Simulation summary

Compound	Space group	System	Method	Remark	Result
periclase (MgO)	-	Ga–H defect pair (Ga_Mg–H_i), energetically preferred configuration in each charge state	r2SCAN	not checked against measurements	relaxation volume (charge state -2, electron reservoir at the VBM) 25.7 Å^3; relaxation volume of the defect with charge -2, electron chemical potential at the CBM 6.1 Å^3; gradient of formation energy against tensile biaxial strain, (001) plane, charge -2, p-type limit (EF at VBM) -371 meV/%; lowest slope of formation energy vs. tensile strain among defect orientations, uniaxial stress along [110], charge -2, Fermi level at the valence band maximum -177 meV/%; max ∂E_form/∂ε for [110] uniaxial stress, tension positive, maximum taken over orientations, charge state q = -2, εF = VBM -175 meV/%
Ni3Si	Pm-3m	I interstitial (I_i), another low site, I takes a site of Si and pushes that atom out, I next to 12 Ni, host Si/Ni displaced off the lattice sites, 0.02 Å from the nearest ideal Si site	r2SCAN	rough, from a coarse k-mesh	relaxation volume 32.1 Å^3
m-ZrO2	-	Nb–H defect pair (Nb_Zr–H_i), energetically preferred configuration in each charge state	DD-r2SCAN	not checked against measurements	Ω_rel at q = 0 -3.0 Å^3; dE_f/dε for biaxial strain in the (001) plane, tension positive, q = 0 -11 meV/%; strain coefficient of the formation energy for uniaxial stress along [100], tension positive, charge state q = 0 12 meV/%
ordered Hf0.5Zr0.5O2	Pc	La–Y defect pair (La_Zr–Y_Hf), atomically ordered alloy, global-minimum geometry for each charge state q	DD-r2SCAN	not checked against measurements	Ω_rel at q = 0 20.7 Å^3; dE_f/dε for biaxial strain in the (001) plane, tension positive, q = 0 -327 meV/%; strain coefficient of the formation energy for uniaxial stress along [100], tension positive, charge state q = 0 -103 meV/%